DFT-r2SCAN predicts that tetragonal Pt$_{6}$AlGe (space group #121) has a magnetic moment of 0.00 μB/atom. r2SCAN+rVV10 predicts that cubic NaLi$_{2}$Bi(111) (space group #225) has an ionization potential of 2.58 eV. DFT-r2SCAN gives rock-salt ZrS (space group Fm-3m) (no spin) a formation energy of -1.56 eV/atom. the study of doping limits (r2SCAN+rVV10, against HSE06's band edges) predicts that tetragonal tribarium diphosphide (space group #122) has a n-type doping limit below the conduction-band bottom of -0.30 eV.